Simulation summary

[HSE06, on the structure from r²SCAN+U, of the electrons alone, at long wavelengths] Bi2FeGaO6 (Pc): refractive index = 2.396, birefringence = 0.098
[r²SCANh, of the electrons alone, at long wavelengths] Cs2LuGaO4 (P1): refractive index = 1.720, birefringence = 0.005
[r²SCAN, of the electrons alone, at long wavelengths] Cs₂Rb₃KTa₂O₈ (R3): refractive index = 1.601, birefringence = 0.009
[HSE06, of the electrons alone, at long wavelengths] Si₇Se₁₂S₂ (I4̄): refractive index = 1.715, birefringence = 0.188
[r²SCAN, of the electrons alone, at long wavelengths] BaMg₃GeN₄ (Cm): refractive index = 2.363, birefringence = 0.052
[HSE06, of the electrons alone, at long wavelengths] Cs2Zn2(SO4)3 (P213): refractive index = 1.626, birefringence = 0.000
[r²SCANh, of the electrons alone, at long wavelengths] Ba3Nb5O14N (Pc): refractive index = 2.209, birefringence = 0.042
[HSE06, on the structure from r²SCAN+U, of the electrons alone, at long wavelengths] Cu₃Be₂B₆O₁₄ (P4̄3m): refractive index = 1.882, birefringence = 0.000
[HSE06, on the structure from r²SCAN+U, of the electrons alone, at long wavelengths] NiNb₂O₆ (P4₂/mnm): refractive index = 2.340, birefringence = 0.110
[PBEsol, of the electrons alone, at long wavelengths] CuBe₂BS₄ (Pmn2₁): refractive index = 2.605, birefringence = 0.031
[r²SCAN0, of the electrons alone, at long wavelengths] RbLuYSbO₆ (C2): refractive index = 1.726, birefringence = 0.142
[HSE06, on the structure from r²SCAN+U, of the electrons alone, at long wavelengths] trirutile Cr₂MoO₆: refractive index = 2.550, birefringence = 0.156
[r²SCANh, of the electrons alone, at long wavelengths] Li₂Zn₄W₄SiO₁₆F₆ (C2/m): refractive index = 1.904, birefringence = 0.256
[r²SCAN, of the electrons alone, at long wavelengths] Sn₇Te₃S₁₀Cl₈ (P1): refractive index = 2.459, birefringence = 0.762
[HSE06, of the electrons alone, at long wavelengths] CaLa₂ZnTi₂O₉ (P2₁/c): refractive index = 2.169, birefringence = 0.022
[r²SCANh, of the electrons alone, at long wavelengths] Cs2RbHf3Ge3SbO16 (Cm): refractive index = 1.574, birefringence = 0.015
[HSE06, of the electrons alone, at long wavelengths] Ba₃Sc₂IrO₉ (P3̄m1): refractive index = 2.246, birefringence = 0.051
[HSE06, on the structure from r²SCAN, of the electrons alone, at long wavelengths] Na₆Cu₃ZrTi₂O₁₂ (C2/m): refractive index = 1.979, birefringence = 0.427
[r²SCAN, of the electrons alone, at long wavelengths] CaTiO₃ (Pca2₁): refractive index = 2.303, birefringence = 0.048 [experiment: CaTiO3 (perovskite, Pnma): refractive index = 2.34 (natural mineral); CaTiO3 (perovskite, orthorhombic, Pnma): size of the birefringence = 0.002 (single crystal, at 589 nm)]
[HSE06, on the structure from r²SCAN+U, of the electrons alone, at long wavelengths] TaVO4 (I41md): refractive index = 2.253, birefringence = 0.042
[PBEsol+U, on the structure from r²SCAN+rVV10, of the electrons alone, at long wavelengths] MnSb₂S₄ (R3̄m): refractive index = 3.646, birefringence = 0.810
[HSE06, on the structure from r²SCAN+U, of the electrons alone, at long wavelengths] FeNbO₄ (C2/m): refractive index = 2.167, birefringence = 0.093
[HSEsol, of the electrons alone, at long wavelengths] Cr4Ti5GeO18 (P-1): refractive index = 2.301, birefringence = 0.147
[r²SCAN+U, of the electrons alone, at long wavelengths] Li₁₅Cu₉Ti₈Ge₄O₃₆ (P1̄): refractive index = 2.214, birefringence = 0.238